RPBE on rescaled r2SCAN geometries predicts that an interstitial P atom in Au-Al compound AuAl2 [Fm-3m, no. 225] (P kicks out one Au and occupies its site, PH3 and H2 partial pressures of 1 bar each, neglecting compound formation) (remark: not checked against measurements; the lowest interstitial has a host atom off its site, which may take a high barrier to reach; in the undisturbed crystal it would dissolve less, bind to vacancies more strongly and perhaps move faster) has a base-10 logarithm of the solid solubility of phosphorus at 100 °C in atoms per matrix atom of -24.3, a base-10 logarithm of the solid solubility of phosphorus at 400 °C in atoms per matrix atom of -12.7 and a base-10 logarithm of the solid solubility of phosphorus at 800 °C in atoms per matrix atom of -7.2.

RPBE on rescaled r2SCAN geometries gives P trapped at a vacancy in Pt [Fm-3m] (vacancies in equilibrium, under 1 bar each of PH3 and H2, if no compound forms) (remark: not checked against measurements; run without spin, though r2SCAN would give the crystal moments; beyond the dilute limit, so only a formal value) a base-10 logarithm of the solid solubility of phosphorus at 100 °C in atoms per matrix atom of 1.6, a base-10 logarithm of the solid solubility of phosphorus at 400 °C in atoms per matrix atom of 1.8 and a base-10 logarithm of the solid solubility of phosphorus at 800 °C in atoms per matrix atom of 2.1.

PBEsol on rescaled RPBE geometries gives P trapped at a vacancy in Co [Fm-3m] (ferromagnetic, vacancies in equilibrium, under 1 bar each of PH3 and H2, if no compound forms) (remark: not checked against measurements; beyond the dilute limit, so only a formal value) a base-10 logarithm of the solid solubility of phosphorus at 100 °C in atoms per matrix atom of 19.7, a base-10 logarithm of the solid solubility of phosphorus at 400 °C in atoms per matrix atom of 11.6 and a base-10 logarithm of the solid solubility of phosphorus at 800 °C in atoms per matrix atom of 8.0.

r2SCAN+rVV10 on rescaled r2SCAN geometries predicts that interstitial P in Ni2Si [Pnma] (P takes a site of Si and pushes that atom out, under 1 bar of P2, if no compound forms) (remark: not checked against measurements; the lowest interstitial has a host atom off its site, which may take a high barrier to reach; in the undisturbed crystal it would dissolve less, bind to vacancies more strongly and perhaps move faster) has a base-10 logarithm of the solid solubility of phosphorus at 100 °C in atoms per matrix atom of -35.5, a base-10 logarithm of the solid solubility of phosphorus at 400 °C in atoms per matrix atom of -22.1 and a base-10 logarithm of the solid solubility of phosphorus at 800 °C in atoms per matrix atom of -15.8.